Calculated properties

stepped Si(001)-(2×1) with rebonded SB steps, H-terminated except at the reaction site, reaction Al(CH3)3(g) → Al(CH3)2* + CH3* (dissociative adsorption) at two neighbouring rebonded atoms at a step's foot (bare Si and bare Si), periodic surface cell, 4.73 nm²
functional: r2SCAN+rVV10
length of the newly formed Al-Si bond in the product: 2.45 angstrom
length of the newly formed C-Si bond in the product: 1.89 angstrom

H-covered 4H-SiC(0001̄) surface with steps one bilayer high, reaction Al(CH3)3(g) + H* → Al(CH3)2* + CH4(g) (exchange with a surface group; the two bonds swap partners) at a surface Si atom at a step's edge, periodic surface cell, 2.62 nm²
functional: r2SCAN+rVV10
length of the newly formed Al-Si bond in the product: 2.46 angstrom